Simulation summary

compound & symmetry & system & method & germanium-73 quadrupole coupling constant (QCC) [MHz] & net spin within the atom's Voronoi cell [electrons] \\
\hline
rutile GeO2 & P42/mnm & Ru on Ge's site, charge 0, spin 1, about D2h symmetry, nucleus: Ge with 6 O at 1.88 to 1.91 Å, 3.44 Å from the atom with the most spin, mean of 4 alike & DD-PBE0 on HSE06 geometries & 15.7 & -0.001 \\